Simulation summary

- gaseous tris(diethylamido)gallium (Ga(NEt2)3), N atom (bonded to 2 C and Ga; one of 3 alike), isolated molecule: r²SCAN on r²SCAN+rVV10 geometries Bader atomic charge q(N) in the electronic ground state -1.32 e, Bader charge of N with the core hole (hole charge included) -1.19 e, max–min spread in initial-state N 1s chemical shifts among like atoms 0.07 eV
- Si₂N₂O (amorphous, surface groups per nm²: 1.7 NH₂, 3.4 OH, 3.4 NH), etch step (*N)(*O)2Si(NH2) + HF(g) + H2O(g) → (*N)(*O)2SiF + H2O(g) + NH3(g) (HF replacing NH2, with H2O as the proton's relay), at the Si that starts bonded to O at 1.63, O at 1.64, N at 1.71 and N at 1.72 Å, whose 1.71 Å bond breaks, 1.18 nm² cell: HSE06-D3(BJ)//r²SCAN+rVV10 (remark: not checked against measurements; its edge-sharing tetrahedra may be unusually reactive; one patch of a glass that a learned potential made; one site of one small amorphous model; the surface is metastable, as it has a lower form) net energy change from isolated reactants to isolated products -0.82 eV, reaction energy before product desorption (relative to isolated reactants) -2.04 eV, energy to remove the two co-adsorbed product molecules to the gas phase 1.22 eV
- an isolated pair of neutral Ne and As atoms, lowest electronic state found, relative to the separate atoms: scalar-relativistic r²SCAN (remark: not checked against measurements) pair potential V(r) at r = 1 Å 51.31 eV, pair potential V(r) at r = 1.1 Å 31.86 eV, pair potential V(r) at r = 1.2 Å 20.38 eV, pair potential V(r) at r = 1.3 Å 13.48 eV, pair potential V(r) at r = 1.4 Å 9.239 eV, pair potential V(r) at r = 1.5 Å 6.582 eV
- C₂H₂(ads) → 2 CH(ads) on Rh(111) with 11.9 preadsorbed O atoms per nm², 1.01 nm² cell: harmonic transition-state theory on r²SCAN+rVV10//rev-vdW-DF2 (remark: the same calculation in rev-vdW-DF2 missed its lab check on clean surfaces' barriers; the layer rearranges into a higher form than its reference, and a lower one may exist; any barrier to entering the layer is left out; the slab's lower magnetic state isn't used) log10 γ (reaction probability per gas-phase collision with the surface, no blocking by the layer, 300 °C) -0.1